First-principles data

crystal; space group; theory; remark; ω_max(Γ) [cm-1]
BeF2; Ibam; PET-OMAD-S+D3(BJ) (machine-learned potential); without LO-TO splitting; 1066